Calculated properties

The point defect Fe_Ti in A-site-ordered perovskite calcium copper titanate (x_Fe = 12.5%) was studied in GGA-PBE, where its cell length a equals 7.420 Å, its average of the 6 shortest interatomic distances from the doping site equals 1.920 Å and its relative change in mean atomic volume equals -1.397 %.